Simulation summary

At the PET-OMat-S (machine-learned potential) level, NbW2Si6 in C222, no. 21 shows a bulk modulus K of 201 GPa.
According to GGA-PBEsol, IrPdZnGa in F-43m, no. 216 has a bulk modulus K of 206 GPa.
At the PET-OMAD-S (machine-learned potential) level, Hg7S2Se3Te2 in R3m, no. 160 shows a bulk modulus K of 48 GPa.
At the GGA-PBEsol level, Cd3BeSeTe3 in Pmm2 shows a bulk modulus K of 48 GPa.
According to MACE-MPA-0 (machine-learned potential), CsNaPH in P3m1 has a bulk modulus K of 16 GPa.
According to SevenNet-0 (machine-learned potential), NbMoSi4 in P4/mmm, no. 123 has a bulk modulus K of 185 GPa.
At the GGA-PBEsol level, Hf3TiC2Ge2 in P3m1 shows a bulk modulus K of 164 GPa.
According to r²SCAN, Mn4Fe3Ni in Fmm2, no. 42 has a bulk modulus K of 307 GPa.
At the GGA-PBEsol level, Nb4CSb2P in P-3m1, no. 164 shows a bulk modulus K of 163 GPa.
At the MACE-MPA-0 (machine-learned potential) level, YGaSi2 in P4/mmm shows a bulk modulus K of 86 GPa.
At the r²SCAN level, NiPd2Sn in P4/mmm shows a bulk modulus K of 173 GPa.
At the MACE-MPA-0 (machine-learned potential) level, HfAu3 in I4/mmm shows a bulk modulus K of 150 GPa.